First-principles data

Compound; System; Theory; Remark; Smallest-magnitude principal value of the ⁶⁹Ga hyperfine tensor [MHz]; ⁶⁹Ga principal hyperfine coupling constant (second largest in magnitude) [MHz]; ⁶⁹Ga principal hyperfine coupling constant (largest in magnitude) [MHz]
GaN; pair made of a nitrogen vacancy and a manganese dopant on a gallium site, charge +3, spin 2, about Cs symmetry, nucleus: Ga with 4 N at 1.94 to 1.97 Å, 3.34 Å from the atom with the most spin; DFT-HSE06; the isotropic part lacks core polarization; 18.0; 18.2; 21.2